Calculated properties

At the r2SCAN+SOC level, a neutral Ca vacancy in Ca2Au4Ga3Sn (P-4m2) (30-atom cell) shows a DOS near EF (about ±0.4 eV) of 0.376 states/eV per atom.
According to PBEsol, I substituting for Te in Sc2TeSe (R3m) (1 in 7) has a substitution energy E_sub of 0.81 eV.
At the r2SCAN level, YAgTeS (Cmm2) shows a reciprocal of the direction-averaged inverse hole effective mass of 0.498 mₑ and an YAgS2–YAgTe2 mixing energy (P-421m endmembers as reference) of 27.22 meV/atom.
At the PBEsol level, a neutral Zr vacancy (next to 2 Bi, 3 Ga and 10 Zr) in Zr10Ga3Bi3 (P-62m) (32-atom cell, from the pure elements) shows an E_f of 3.11 eV.
According to r2SCAN, Ag3InSn2 (Cmcm, no. 63) has a formation energy per atom of 0.06 eV atom⁻¹.
At the PBEsol level, the (1 1 0) surface of GaIr2Zn (P4/mmm, no. 123) (film 10.6 angstroms in thickness) (remark: doubtful) shows a DOS near EF (about ±0.2 eV) of 0.537 states/eV per atom.
According to r2SCAN+D3(BJ), a neutral Vac_Se center (site 4 of 5) in PtSeTe (P3m1, no. 156) (45 atoms/cell) has a mean outward displacement of first-shell atoms from the defect site of 0.039 Å and a maximum displacement of a host atom from its unrelaxed position of 0.110 Å.
According to r2SCAN+rVV10, an Y_Ca center (next to 10 Ag and 8 Zn) in Ag5Ca2Zn5 (Pmmm, no. 47) (on 1 of 4 sublattice sites) has a DOS near EF (about ±0.4 eV) of 0.429 states/eV per atom.
According to HSE06, a neutral Si_Rh center in Rh3SiY2 (R-3m, no. 166) (24 atoms/cell) has a DOS near EF (about ±0.4 eV) of 0.400 states/eV per atom.
According to HSE12s, a (110) slab of CoMn2Zn (thickness ≈ 8 Å, Mg substituted for the outermost Zn) has a theoretical bandgap of 0.00 eV.
At the WC level, the (1 0 0) surface of Pb4S3Se (Pmmn, no. 59) (film 4.2 angstroms in thickness) shows an ionization potential (IP) of 4.60 eV.
According to r2SCAN, a neutral Ga_Se center (site 4 of 7) in a sheet of Ga2In6Se7Te (32-atom supercell, elemental reference states) has an E_f of 3.32 eV.